Calculated properties

tetragonal HgCr2S4 [I4_1/amd, #141] / GGA-PBE / maximum local spin moment: 2.869 μB; vs lab value: HgCr2S4 (Fd-3m): ordered moment 2.71 μB (for Cr, 4.2 K)
VOF [Pmmn], sheet, 1 layer / PBE+D3(BJ) / maximum local spin moment: 1.835 μB
CsCl-type CoFe / r²SCAN / maximum local spin moment: 3.082 μB; vs lab value: ordered moment 2.9 μB (for Fe, ordered alloy, neutron diffraction and magnetometer)
monoclinic CrPS4 [C2/m, #12], atomically thin sheet, thickness of 2 layers / HSE03 / maximum local spin moment: 3.064 μB
rhombohedral CdZnSn2O6 [R3, #146], point defect In_Sn (site 1 of 2), 1 out of 8 / GGA-PBEsol / maximum local spin moment: 0.072 μB
orthorhombic MoWHO5 [Imm2, #44], large pair separation / PBE+rVV10L+U (remark: doubtful) / maximum local spin moment: 0.236 μB
rhombohedral AgCrTe2 (11-20) surface [R3m, #160], 8.2 Å thick layer / GGA-PBE / maximum local spin moment: 3.109 μB
matlockite-type PrOCl / DFT-LDA / maximum local spin moment: 1.948 μB